Simulation summary

## ordered BeS0.5Se0.5 (I-42d), -2% equibiaxial strain in (100)
r2SCAN results
reciprocal of the direction-averaged inverse hole effective mass: 0.480 m0
strain energy: 6.796 meV/atom
avg. in-plane stress (+ = tension): -3.470 GPa

## C6H6F8O6 (C2/c), at 1 GPa
r²SCAN+D3(BJ) results
remark: doubtful
reciprocal of the direction-averaged inverse hole effective mass: 1.994 m0

## cinnabar (HgS) (P3_221), +1.5% [1-100]/[11-20] shear strain
rev-vdW-DF2 results
reciprocal of the direction-averaged inverse hole effective mass: 1.044 m0
strain energy: 0.247 meV/atom
stress in shear: 0.219 GPa

## Al2CaTe4 (I422), +1% equibiaxial strain in (110)
PBEsol results
remark: doubtful
reciprocal of the direction-averaged inverse hole effective mass: 0.461 m0

## InCs2Cl5 (P4/mmm), +0.5% uniaxial deformation along [100]
HSE06 results
remark: doubtful
reciprocal of the direction-averaged inverse hole effective mass: 1.922 m0

## C4H5NO3 (P2_12_12_1), 4 GPa
rVV10 results
remark: doubtful
reciprocal of the direction-averaged inverse hole effective mass: 6.569 m0

## PF3 (P6_3), 2 GPa
r²SCAN+D3(BJ) results
reciprocal of the direction-averaged inverse hole effective mass: 7.782 m0

## InGa2Sc3N6 (Amm2), -2% biaxial strain in the (001) plane
r2SCAN results
reciprocal of the direction-averaged inverse hole effective mass: 0.281 m0
strain energy: 7.601 meV/atom
avg. in-plane stress (+ = tension): -4.742 GPa

## AlLiAuSc (F-43m)
BEEF-vdW results
remark: doubtful: the gap is so narrow that the bands may be inverted
reciprocal of the direction-averaged inverse hole effective mass: 0.406 m0

## Cu7TlO4 (C2/m)
PBEsol results
reciprocal of the direction-averaged inverse hole effective mass: 0.345 m0

## LiNbTe2 (P63/mmc)
mTASK results
reciprocal of the direction-averaged inverse hole effective mass: 0.762 m0

## Zn6SnSSe6 (R3m)
r²SCAN+rVV10 results
reciprocal of the direction-averaged inverse hole effective mass: 1.269 m0

## C4H3BrN2 (P2_1/c)
r²SCAN+D4 results
reciprocal of the direction-averaged inverse hole effective mass: 1.879 m0

## ordered Sn0.625Ge0.375O (P4mm), +2.4% equibiaxial strain in (001)
rev-vdW-DF2 results
reciprocal of the direction-averaged inverse hole effective mass: 2.659 m0
strain energy: 9.654 meV/atom
avg. in-plane stress (+ = tension): 3.933 GPa

## CTe2 (P4_2/mnm)
LDA results
reciprocal of the direction-averaged inverse hole effective mass: 0.405 m0

## TlGeSbBr6 (P312)
SCAN+rVV10 results
reciprocal of the direction-averaged inverse hole effective mass: 0.527 m0